Simulation summary

compound & symmetry & case & functional & remark & result \\
\hline
Al2AsSb & Pm & neutral Al interstitial, 24-atom cell, from the pure elements & hybrid DFT (HSE06) & doubtful: it includes the strain energy of another functional's geometry & defect formation energy 2.9 eV \\
Ba6Sr2Mg & Cm & - & DFT (r2SCAN) & - & volume 57 Å³/atom \\
CsK3V4N8 & P-4m2, #115 & - & DFT-PBEsol & - & mean electron mass 0.20 m_e \\
Au6GeBi2(0001) slab & P-3m1, #164 & 11.6 Å thick layer & hybrid DFT (HSE06) & - & work function 4.8 eV \\
MgZnO2(100) slab & P-4m2, #115 & 14.6 Å thick layer & hybrid DFT (HSE06) & - & mean distance to the nearest neighbour 1.942 Å; distance between the film's outermost nuclei 12.93 Å; shortest distance between two atoms 1.860 Å \\
SrCaAuAl(010) slab & Amm2, #38 & 4.4 Å thick layer & DFT-PBEsol & - & surface energy 0.6 J/m2 \\
Ba3Al5 & P6_3/mmc, #194 & - & hybrid DFT (HSE06) & - & density of states within about 0.4 eV of the Fermi level 0.354 states/eV per atom \\
Ba3Hf2ZrP6 & C2/m & - & DFT (r2SCAN) & - & bulk modulus 76 GPa \\
HfZrMoRh & P4mm, #99 & Ag_{Rh}, 1/8 substitution & DFT (r2SCAN) & - & substitution energy 1.7 eV \\
RbKMgCl4 & I4mm, #107 & Bi_{Mg}, 1/5 substitution & vdW-DF-cx & - & net spin moment of the cell 1 μB; largest spin moment on one atom 0.670 μB \\
Sb4SiSe4S4 & Imm2, #44 & - & hybrid DFT (HSE06) & - & onset of strong absorption (10 per μm) 2.208 eV; reflectance at 589 nm 34.01 %; refractive index at 589 nm 3.761; extinction coefficient at 589 nm 0.362; refractive index at 193 nm 1.693; extinction coefficient at 193 nm 1.922 \\
SrHgO2 & - & (11-20)-cut slab, ~12 Å thick, outermost Hg replaced by Mg & DFT (r2SCAN) & - & ionization energy 4.5 eV \\
Au2SnBi2 & P-1, #2 & Hg_{Au} (7-fold site), 1/12 substitution & DFT (r2SCAN) & doubtful: it includes the strain energy of another functional's geometry & substitution energy 0.9 eV \\
Pb2SnMgTeS3 & P-1, #2 & - & DFT (r2SCAN) & doubtful: the cell and its end members may not have kept one structure & energy of mixing from Pb2SnMgTe4 and Pb2SnMgS4 in the C2/m structure 46.45 meV/atom \\
Pd2AuZn & - & (110) film, about 9 Å thick, with Mg for the outermost Au & HSE03 & - & calculated band gap 0.0 eV \\
MnTe2 & P-3m1 & sheet, 1 layer & DFT (LDA) & - & work function 4.9 eV \\